optB86b-vdW run on Mo₂SeTe₃ in Pm, 2D sheet, 3-layer slab finished: mean density of states in a window of roughly ±0.2 eV centred on E_F = 0.295 states/eV per atom
HSE06 hybrid DFT run on MgCd₂Se₃ (magnesium cadmium selenide) in Imm2, (010)-oriented surface, film 12.8 angstroms in thickness finished: ⟨d_NN⟩ = 2.586 Å, slab thickness between the outermost nuclei = 10.98 Å, shortest nearest-neighbor distance = 2.549 Å
LDA+U+SOC run on TiMnO₄ (titanium manganese oxide) in P2/c, (001)-oriented surface, film 7.3 angstroms in thickness (remark: not the ground state; doubtful: it includes the strain energy of another functional's geometry) finished: surface energy = 1.90 J/m^2
HSE06 hybrid DFT run on Mg-Zn-Sn compound Mg₃Zn₂Sn in P4/mmm, neutral Zn-on-Sn antisite, supercell of 54 atoms finished: mean density of states in a window of roughly ±0.4 eV centred on E_F = 0.308 states/eV per atom
PET-OMat-S (machine-learned potential) run on NbCoC₂ (niobium cobalt carbide) in P4/mmm finished: Hill shear modulus = 138.5 GPa, Young's modulus E in the Hill approximation = 354.2 GPa, alloy formation enthalpy from the Fm3̄m parent compounds NbC and CoC = 152.5 meV atom⁻¹, Voigt-Reuss-Hill Poisson ratio ν_VRH = 0.279, longitudinal sound velocity v_l (polycrystalline) = 7.923 km/s, transverse sound velocity v_t of the polycrystalline aggregate = 4.386 km/s
r2SCAN meta-GGA run on YAgTe₂O₈ in I4̄, vanadium substituting for Te (site 1 of 2), site fraction 1/8 finished: total spin magnetic moment of the cell = 1 Bohr magnetons, highest spin moment of any atom = 0.175 Bohr magnetons
Stillinger-Weber (force field) run on Cd₃Hg₂SeTe₄ in Cm finished: average volume per atom = 32.5 Å^3/atom
HSE06 hybrid DFT run on RuPt4Pd in P4/mmm, (110) surface, 7.7 Å film finished: theoretical bandgap energy = 0.00 eV
WC run on Mo-Rh-Zn compound Mo₄Rh₅Zn in P4/mmm, (110)-oriented surface, film 5.8 angstroms in thickness finished: work function = 4.37 eV
r²SCAN+SOC run on Ca-Ru-Sn compound CaRu₄Sn₆ in I4̄2m finished: mean density of states in a window of roughly ±0.4 eV centred on E_F = 0.635 states/eV per atom
DD-r²SCANH run on Ag₂SiSeTe₂ in Cm finished: theoretical maximum gap around the Fermi energy = 1.228 eV, theoretical occupied-unoccupied gap = 1.228 eV
DFT (PBEsol) run on Ti-Zr-Co-Rh compound Ti₄Zr₂CoRh₅ in I4/mmm finished: density ρ = 8.708 g/cm³, ⟨d_NN⟩ = 2.637 Å, cell parameter a = 4.229 Å, unit-cell parameter c = 20.20 Å, mean interatomic distance between cobalt and its 4 nearest neighbouring atoms = 2.624 Å, mean interatomic distance between rhodium and its 4 nearest neighbouring atoms = 2.584 Å
HSE03+SOC run on (112̄0) hcp tin surface, film 10.1 angstroms in thickness finished: theoretical bandgap energy = 0.00 eV [observed: bulk Sn (α): band gap 0.0 eV (0 K, direct)]
rVV10 run on Sc₂CF₂ in P3̄m1, 2D sheet, 1-layer finished: cleavage energy = 0.45 J/m^2
r2SCAN meta-GGA run on Pt₃Te₂ (platinum telluride) in R32, (101̄0)-oriented surface, film 7.8 angstroms in thickness finished: work function = 4.74 eV
DFT-LDA run on Mo₂Re₂S₅Se₃ in Pm (remark: doubtful: it includes the strain energy of another functional's geometry) finished: formation energy = -0.67 eV/atom
TASK run on (112̄0) CdAlAsSe surface in R3m, film 6.2 angstroms in thickness finished: ionization energy = 5.61 eV
r2SCAN meta-GGA run on MoZr₂N₃ (molybdenum zirconium nitride) in P2₁/m finished: formation energy = -1.40 eV/atom
r²SCAN+D3(BJ) run on Sc4BiAs2 in P21/m, neutral Bi vacancy, 28-atom cell finished: mean density of states in a window of roughly ±0.4 eV centred on E_F = 0.664 states/eV per atom
r2SCAN meta-GGA run on Pd₂Te₃ (palladium telluride) in P3̄m1, neutral Pd-site vacancy (7-fold site), supercell of 30 atoms finished: average nearest-neighbor outward relaxation at the defect site = 0.040 Å, largest host-atom relaxation distance = 0.123 Å
HISS run on TaMoSi (tantalum molybdenum silicide) in Ima2 finished: theoretical bandgap energy = 0.00 eV
PET-MAD-S 1.6 (machine-learned potential) run on (100) cotunnite lead chloride surface in Pnma, film 7.7 angstroms in thickness finished: surface energy = 0.19 J/m^2
DFT (PBEsol) run on (311) α-lithium oxide surface, film 9.7 angstroms in thickness finished: ionization energy = 4.18 eV
DFT-LDA run on monoclinic CaGe₂O₅, K substituting for Ca, site fraction 1/4 finished: total spin magnetic moment of the cell = 1 Bohr magnetons, highest spin moment of any atom = 0.705 Bohr magnetons